Relaxed structures from a DFT study of O on Si's site at the triple Shockley stacking fault (5,3) on (0001) in SiC (P63mc); 4H polytype

They can include metastable forms, forms that only their symmetry keeps from distorting, and reference structures, such as a clean host or a free molecule. Many lattices were held, and may come from another functional. Learned potentials proposed many of the starting structures, and made any amorphous part.

A periodic cell with the fault and a point defect at one site (144 C, 1 O and 143 Si atoms), relaxed in r2SCAN:
288
Lattice="9.2277 -5.3276 0 0 10.6552 0 -1.538 -0.8879 30.1988" pbc="T T T"
Si 7.685 -2.659 0.018
Si 2.992 0.012 0.019
Si 6.125 0.006 0.01
Si 7.714 2.63 0.016
Si 1.543 2.668 0.018
Si 4.619 2.664 0.01
Si 0 5.309 0.008
Si 3.104 5.333 0.01
Si 6.236 5.34 0.019
Si 1.515 7.957 0.016
Si 4.609 7.991 0.01
C 4.615 -2.666 1.902
C 7.686 -2.654 1.904
C 3.064 -0.001 1.902
C 6.144 0.001 1.901
C 1.543 2.674 1.904
C 4.613 2.662 1.902
C 7.692 2.656 1.902
C 0.001 5.326 1.902
C 3.085 5.329 1.901
C 6.166 5.327 1.903
C 1.537 7.984 1.902
C 0.001 0.002 2.105
Si 6.158 -3.55 2.529
Si 1.541 -0.897 2.535
Si 4.609 -0.889 2.523
Si 7.687 -0.884 2.527
Si 0.001 1.788 2.508
Si 3.071 1.777 2.529
Si 6.149 1.774 2.528
Si 1.542 4.443 2.527
Si 4.62 4.439 2.523
Si 7.688 4.431 2.535
Si 0.001 7.1 2.533
Si 3.08 7.102 2.529
C 6.154 -3.553 4.414
C 1.545 -0.896 4.43
C 4.613 -0.889 4.411
C 7.689 -0.885 4.414
C 0.001 1.785 4.418
C 3.076 1.775 4.414
C 6.151 1.774 4.414
C 1.54 4.443 4.414
C 4.616 4.439 4.411
C 7.684 4.431 4.43
C 0.001 7.102 4.417
C 3.079 7.102 4.415
Si 7.693 -4.441 5.044
Si 6.153 -1.776 5.044
Si 1.536 0.887 5.044
Si 4.613 0.886 5.045
Si 7.689 0.888 5.047
Si 0.001 3.557 5.047
Si 3.077 3.552 5.044
Si 1.54 6.216 5.048
Si 4.616 6.214 5.045
Si 3.082 -1.78 5.052
Si 6.148 3.547 5.052
Si 0.001 8.877 5.051
C 7.691 -4.44 6.938
C 3.08 -1.778 6.943
C 6.153 -1.776 6.937
C 1.539 0.888 6.938
C 4.614 0.886 6.938
C 7.69 0.889 6.939
C 6.15 3.549 6.943
C 0.001 3.554 6.94
C 3.077 3.552 6.937
C 1.54 6.216 6.94
C 4.615 6.214 6.938
C 0.001 8.878 6.942
Si 6.153 -3.552 7.562
Si 1.54 -0.888 7.564
Si 4.616 -0.889 7.565
Si 7.69 -0.887 7.563
Si 0.001 1.776 7.562
Si 3.076 1.775 7.562
Si 6.151 1.774 7.565
Si 1.539 4.44 7.563
Si 4.614 4.439 7.565
Si 7.69 4.439 7.563
Si 0.001 7.103 7.565
Si 3.078 7.102 7.565
C 6.153 -3.552 9.449
C 0.001 1.776 9.449
C 3.077 1.776 9.449
C 1.539 -0.888 9.45
C 4.615 -0.888 9.451
C 7.69 -0.888 9.45
C 6.152 1.775 9.451
C 1.539 4.439 9.45
C 4.614 4.44 9.451
C 7.69 4.44 9.45
C 0.001 7.103 9.451
C 3.077 7.103 9.451
Si 4.615 -2.664 10.077
Si 7.691 -2.664 10.076
Si 0.001 0 10.076
Si 3.077 0 10.076
Si 6.153 0 10.078
Si 1.539 2.663 10.076
Si 4.614 2.664 10.077
Si 7.69 2.664 10.077
Si 0.001 5.327 10.077
Si 3.076 5.327 10.077
Si 6.152 5.327 10.076
Si 1.539 7.991 10.077
C 4.615 -2.664 11.964
C 7.691 -2.664 11.963
C 0.001 0 11.963
C 3.077 0 11.964
C 6.153 0 11.965
C 1.539 2.664 11.963
C 4.614 2.664 11.964
C 7.69 2.664 11.964
C 0.001 5.327 11.964
C 3.076 5.327 11.964
C 6.152 5.328 11.964
C 1.539 7.991 11.964
Si 7.69 -4.44 12.59
Si 3.077 -1.776 12.59
Si 6.153 -1.776 12.59
Si 1.539 0.888 12.59
Si 4.615 0.888 12.59
Si 7.691 0.888 12.59
Si 0.001 3.551 12.59
Si 3.076 3.552 12.59
Si 6.152 3.552 12.59
Si 1.538 6.215 12.59
Si 4.615 6.215 12.59
Si 0.001 8.879 12.59
C 7.69 -4.44 14.477
C 3.076 -1.776 14.477
C 6.152 -1.776 14.477
C 1.538 0.888 14.477
C 4.614 0.888 14.477
C 7.69 0.888 14.477
C 0 3.552 14.477
C 3.076 3.552 14.477
C 6.152 3.552 14.477
C 1.538 6.216 14.477
C 4.614 6.216 14.477
C 0 8.879 14.477
Si 6.152 -3.552 15.103
Si 1.538 -0.888 15.103
Si 4.614 -0.888 15.103
Si 7.69 -0.888 15.103
Si 0.001 1.776 15.102
Si 3.076 1.776 15.103
Si 6.152 1.776 15.103
Si 1.538 4.44 15.103
Si 4.614 4.44 15.103
Si 7.69 4.44 15.102
Si 0 7.104 15.103
Si 3.076 7.104 15.103
C 6.152 -3.552 16.989
C 1.538 -0.888 16.989
C 4.614 -0.888 16.989
C 7.69 -0.888 16.989
C 0 1.776 16.989
C 3.076 1.776 16.989
C 6.152 1.776 16.989
C 1.538 4.44 16.989
C 4.614 4.44 16.989
C 7.69 4.44 16.989
C 0 7.104 16.989
C 3.076 7.104 16.989
Si 4.614 -2.664 17.62
Si 7.69 -2.664 17.62
Si 0 0 17.62
Si 3.076 0 17.62
Si 6.152 0 17.62
Si 1.538 2.664 17.62
Si 4.614 2.664 17.62
Si 7.69 2.664 17.62
Si 0 5.328 17.62
Si 3.076 5.328 17.62
Si 6.152 5.328 17.62
Si 1.538 7.992 17.62
C 4.614 -2.663 19.512
C 7.69 -2.664 19.512
C 0.001 0 19.512
C 3.076 0.001 19.512
C 6.152 0 19.512
C 1.538 2.664 19.512
C 4.614 2.665 19.512
C 7.69 2.664 19.512
C 0 5.328 19.512
C 3.076 5.329 19.512
C 6.152 5.328 19.512
C 1.538 7.992 19.512
Si 6.152 -3.551 20.136
Si 1.539 -0.887 20.136
Si 4.614 -0.887 20.137
Si 7.69 -0.889 20.135
Si 0 1.776 20.136
Si 3.076 1.777 20.137
Si 6.152 1.776 20.136
Si 1.538 4.44 20.136
Si 4.613 4.441 20.136
Si 7.69 4.441 20.135
Si 0 7.104 20.136
Si 3.076 7.104 20.137
C 6.151 -3.551 22.023
C 1.539 -0.886 22.023
C 4.613 -0.887 22.023
C 7.69 -0.889 22.021
C 0.001 1.776 22.023
C 3.076 1.777 22.024
C 6.152 1.776 22.022
C 1.539 4.441 22.023
C 4.613 4.441 22.023
C 7.69 4.441 22.021
C 0 7.104 22.022
C 3.076 7.105 22.024
Si 7.69 -4.438 22.648
Si 6.151 -1.775 22.649
Si 4.614 0.889 22.65
Si 7.69 0.886 22.645
Si 0.001 3.552 22.649
Si 6.151 3.553 22.646
Si 1.538 6.217 22.65
Si 0.001 8.881 22.646
Si 3.076 -1.775 22.651
Si 1.538 0.889 22.65
Si 3.076 3.553 22.651
Si 4.614 6.217 22.651
C 7.69 -4.436 24.534
C 3.075 -1.774 24.539
C 6.149 -1.775 24.534
C 1.538 0.889 24.538
C 4.613 0.889 24.537
C 7.689 0.883 24.529
C 0.003 3.553 24.535
C 3.077 3.553 24.539
C 6.152 3.554 24.531
C 1.539 6.217 24.537
C 4.614 6.217 24.538
C 0 8.881 24.531
Si 7.69 2.659 25.148
Si 4.612 -2.662 25.171
Si 7.69 -2.658 25.164
Si -0.002 0.003 25.165
Si 3.075 0.002 25.171
Si 6.15 0 25.166
Si 1.539 2.665 25.171
Si 4.616 2.666 25.166
Si 0.001 5.327 25.166
Si 3.077 5.329 25.171
Si 6.153 5.33 25.165
Si 1.536 7.993 25.166
C 7.69 -2.651 27.05
C 7.69 2.648 27.029
C 4.608 -2.663 27.066
C -0.004 0 27.059
C 3.075 0.002 27.064
C 6.149 -0.001 27.059
C 1.544 2.665 27.066
C 4.621 2.666 27.063
C 0.003 5.327 27.058
C 3.077 5.33 27.064
C 6.156 5.328 27.059
C 1.531 7.993 27.063
Si 7.69 -4.433 27.685
Si 3.065 -1.773 27.69
Si 6.149 -1.776 27.689
Si 1.535 0.888 27.689
Si 4.615 0.889 27.687
Si 7.69 0.878 27.68
Si 6.177 3.547 27.654
Si 0.003 3.552 27.689
Si 3.087 3.554 27.69
Si 1.536 6.216 27.687
Si 4.617 6.215 27.689
Si -0.025 8.875 27.653
C 7.69 -4.246 29.516
C 6.276 3.504 29.542
C -0.123 8.831 29.541
C 3.022 -1.773 29.577
C 6.129 -1.765 29.575
C 1.532 0.89 29.576
C 4.615 0.894 29.573
C 7.69 0.854 29.569
C 0.024 3.562 29.575
C 3.131 3.555 29.577
C 1.538 6.222 29.573
C 4.621 6.218 29.576
O 7.689 4.13 29.984
